Computed values

- Sc₅O₅N (C2/m): phonons alone in PBEsol, at 300 K mean free path of electrons at 300 K 9.1 nm
- rock salt TiC (Fm3̄m): phonons alone in PBEsol, at 300 K mean free path of electrons at 300 K 22.2 nm
- SmPdGa (Pnma): phonons alone in r2SCAN, at 300 K mean free path of electrons at 300 K 3.36 nm, phonon-limited resistivity at 300 K in r2SCAN, with any correction for spin-orbit coupling 61.21 μΩ cm
- ZrNb3 (Immm): phonons alone in r2SCAN, at 300 K mean free path of electrons at 300 K 1.5 nm, phonon-limited resistivity at 300 K 45.16 μΩ cm [experiment: Nb0.75Zr0.25 (alloy, Im-3m): resistivity 38 μΩ cm (polycrystal, 273 K, alloy wire)]
- Y2MgAg3 (P-3m1): phonons alone in r2SCAN, at 300 K mean free path of electrons at 300 K 3.42 nm
- TiNb₄Mo₃ (P4/mmm): phonons alone in PBEsol, at 300 K mean free path of electrons at 300 K 4.7 nm
- YZr₃N₄ (Pm3̄m): phonons alone in PBEsol, at 300 K mean free path of electrons at 300 K 6.7 nm
- Mg₂RuGe (P6₃/mmc): phonons alone in PBEsol, at 300 K mean free path of electrons at 300 K 4.1 nm